Calculated properties

crystal  symmetry  theory  remark  formation energy per atom [eV atom⁻¹]
PdSi2  C2/m  DFT (PBEsol)  -  -0.3
Zn7Al  Fm-3m  r2SCAN meta-GGA  -  0.0
In3GaAs3Bi  Cm  r2SCAN+D3(BJ)  -  -0.2
V2CrFe9  P4/mmm  r2SCAN meta-GGA  doubtful: the reference from which the result counts may be unsound  0.1
In6GaAs7  R3  SevenNet-l3i5+D3(BJ) (machine-learned potential)  -  -0.2
quaternary Heusler TiFeCoAl  -  DFT (PBEsol)  -  -0.6
LaOs2Zn2C  P4/mmm  HSE06 hybrid DFT  -  -0.2
BaPt2P  I41/amd  DFT-LDA  doubtful: it includes the strain energy of another functional's geometry  -0.8
FeMnCo2Ni8  P-31m  DFT (PBEsol)  -  0.0
Cs2Li4Ac2BiSb3  Cm  r2SCAN meta-GGA  -  -1.0
KCaNb2O6  Cmmm  SevenNet-0 (machine-learned potential)  -  -2.6
YTiNO2  I212121  r2SCAN meta-GGA  -  -3.0
LaCu2BiO2Se2  Cmm2  PBEsol+D3(BJ)  doubtful: it includes the strain energy of another functional's geometry  -1.4
In3PtAu2  P4/mmm  HSE06 hybrid DFT  doubtful: it includes the strain energy of another functional's geometry  -0.2
Al2PAs  R-3m  SCAN+rVV10  -  -0.3
Ru3Ge  P63/mmc  r2SCAN meta-GGA  -  0.1